| compound | symmetry | functional | remark | result |
|---|---|---|---|---|
| TiCuAu intermetallic | I4mm, No. 107 | DFT-PBEsol | without LO-TO splitting | top optical phonon 260 cm⁻¹ |
| Ba₂ScAlO₅ (barium scandium aluminum oxide) | Imma, No. 74 | DFT-r2SCAN | - | mean electron mass 0.62 electron masses |